First-principles data

## gas-phase ligand-exchange reaction MoCl₄ + Zn(C₂H₅)₂ → Mo(C₂H₅)Cl₃ + Zn(C₂H₅)Cl
PBE0-D3(BJ)//ωB97X-D3(BJ) results
remark: not checked against measurements
ΔrH(298 K): -67.9 kJ/mol

## gas-phase ligand-exchange reaction SiF₄ + AlH(CH₃)₂ → SiHF₃ + Al(CH₃)₂F
ωB97M-V//ωB97X-D3(BJ) results
remark: not checked against measurements
ΔrH(298 K): -52.8 kJ/mol
Gibbs free energy of reaction at 100 °C and 1 bar: -59.4 kJ/mol
Gibbs free energy of reaction at 200 °C and 1 bar: -61.0 kJ/mol
Gibbs free energy of reaction at 300 °C and 1 bar: -62.5 kJ/mol
Gibbs free energy of reaction at 400 °C and 1 bar: -64.1 kJ/mol

## MoI₄ + SiH₄ → Mo(SiH₃)I₃ + HI (silylation, gas phase)
r2SCAN-D4//ωB97X-D3(BJ) results
remark: not checked against measurements
ΔrH(298 K): 108.7 kJ/mol

## gas-phase reaction Sn(iPr)(NMe2)3 + HF → SnF(NMe2)3 + C3H8
r2SCAN-D4//PBE0-D3(BJ) results
remark: not checked against measurements
ΔH_rxn at 298 K: -97.3 kJ/mol

## gas-phase reaction HiPr-amd → CH3CH(CH3)NHC(CH3)NCHCH3 + CH3, HiPr-amd: N,N'-diisopropylacetamidine
ωB97M-V//PBE0-D3(BJ) in PySCF results
remark: not checked against measurements
ΔrH(298 K): 316.0 kJ/mol

## gas-phase reaction B(tBu)Cl2 → BHCl2 + Me2C=CH2
ωB97M-V//PBE0-D3(BJ) results
remark: not checked against measurements
ΔH_rxn at 298 K: 119.0 kJ/mol
Gibbs free energy of reaction at 298 K and 1 bar: 69 kJ/mol
Gibbs free energy of reaction at 500 K and 1 bar: 35 kJ/mol
Gibbs free energy of reaction at 700 K and 1 bar: 1 kJ/mol

## the gas-phase reaction IrI3 + H2 → IrHI2 + HI
PBE0-D3(BJ) results
remark: not checked against measurements; a ground state's spin is unsure
ΔH_rxn at 298 K: 27.3 kJ/mol
ΔS_rxn at 298 K and 1 bar: 29 J/(mol K)

## gas-phase reaction Al(CH3)2Cp → Al(cyclo[CCHCHCHCH])(CH3) + CH4
PBE0-D3(BJ) results
remark: not checked against measurements
ΔrH(298 K): 207.8 kJ/mol
ΔS_rxn (298 K, 1 bar): 125 J/(mol K)

## the gas-phase silylation ScCl3 + SiH4 → Sc(SiH3)Cl2 + HCl
PBE0-D3(BJ)//ωB97X-D3(BJ) results
remark: not checked against measurements
ΔrH(298 K): 211.9 kJ/mol

## gas-phase reaction ScEt3 + H2O → ScEt2(OH) + C2H6
ωB97M-V//PBE0-D3(BJ) results
remark: not checked against measurements
ΔH_rxn at 298 K: -197.1 kJ/mol
Gibbs free energy of reaction at 298 K and 1 bar: -197 kJ/mol
Gibbs free energy of reaction at 500 K and 1 bar: -198 kJ/mol
Gibbs free energy of reaction at 700 K and 1 bar: -199 kJ/mol

## gas-phase oxidative-addition reaction [Ir(acac)(CO)] + CH₃CH₂I → [Ir(C₂H₅)(acac)I(CO)], acac: acetylacetonate
PBE0-D3(BJ)//ωB97X-D3(BJ) results
remark: the same calculation in ωB97M-V missed its lab check on transition metals' reaction enthalpies
ΔrH(298 K): -239.7 kJ/mol

## gas-phase reaction HfCpCl3 + Si(OH)(OSiH3)3 → HfCp(OH)Cl2 + SiCl(OSiH3)3, second reactant: a molecular model of a lone silanol; surface modeled: silica
CCSD(T)//ωB97X-D3(BJ) results
remark: not checked against measurements
ΔrH(298 K): 42.2 kJ/mol

## the gas-phase ligand exchange AlF3 + AlH3 → AlHF2 + AlH2F
ωB97M-V//ωB97X-D3(BJ) results
remark: not checked against measurements
ΔrH(298 K): -25.0 kJ/mol
Gibbs free energy of reaction at 100 °C and 1 bar: -32.8 kJ/mol
Gibbs free energy of reaction at 200 °C and 1 bar: -34.8 kJ/mol
Gibbs free energy of reaction at 300 °C and 1 bar: -36.9 kJ/mol
Gibbs free energy of reaction at 400 °C and 1 bar: -38.9 kJ/mol

## gas-phase abstraction Rh(C2H4)2(acac) + H → Rh(CH3C(O)CHC(CH2)O)(C2H4)2 + H2, acac: acetylacetonate
r2SCAN-D4//ωB97X-D3(BJ) results
remark: the same calculation in ωB97M-V missed its lab check on transition metals' reaction enthalpies
ΔrH(298 K): -57.3 kJ/mol

## gas-phase reaction SiH2(NEt2)2 + HF → SiH2F(NEt2) + HNEt2
ωB97M(2)//PBE0-D3(BJ) results
remark: not checked against measurements
ΔH_rxn at 298 K: -88.2 kJ/mol

## gas-phase reaction LaBr3 + H2O → LaBr2(OH) + HBr
r2SCAN-D4//PBE0-D3(BJ) results
remark: not checked against measurements
ΔH_rxn at 298 K: 43.4 kJ/mol

## gas-phase reaction Al(CH2CHCH2)I2 → AlI2 + CH2CHCH2
RPBE//PBE0-D3(BJ) results
remark: not checked against measurements
ΔrH(298 K): 202.3 kJ/mol

## vapor-phase oxidative addition (OA) step IrCl(CO)₃ + Si₂H₆ → Ir(SiH₃)₂Cl(CO)₃
PW6B95-D3(BJ)//ωB97X-D3(BJ) results
remark: the same calculation in ωB97M-V missed its lab check on transition metals' reaction enthalpies
ΔrH(298 K): -85.6 kJ/mol

## gas-phase reaction In(nPr)Cl2 → InHCl2 + propene
r2SCAN-D4//PBE0-D3(BJ) results
remark: not checked against measurements
ΔH_rxn at 298 K: 110.1 kJ/mol

## gas-phase reaction HiPr-amd → CH3CH(CH3)NC(CH3)NC(CH3)CH3 + H2, HiPr-amd: N,N'-diisopropylacetamidine
r2SCAN-D4//PBE0-D3(BJ) results
remark: not checked against measurements
ΔrH(298 K): 98.9 kJ/mol

## bimolecular abstraction CuCl + SiH₃ → Cu + SiH₃Cl in the gas phase
CCSD(T)//ωB97X-D3(BJ) results
remark: the same calculation in ωB97M-V missed its lab check on transition metals' reaction enthalpies
ΔrH(298 K): -84.3 kJ/mol

## gas-phase reaction RuCpEt(CO)2 + H2 → RuCpH(CO)2 + C2H6
r2SCAN-D4//PBE0-D3(BJ) results
remark: not checked against measurements
ΔH_rxn at 298 K: -76.8 kJ/mol

## gas-phase reaction SiMe3(iPr) → SiHMe3 + propene
CCSD(T)//PBE0-D3(BJ) results
remark: not checked against measurements
ΔH_rxn at 298 K: 111.2 kJ/mol

## gas-phase reaction CH3CH2CH2CH3 → 2 C2H5
CCSD(T)//PBE0-D3(BJ) results
ΔrH(298 K): 366.0 kJ/mol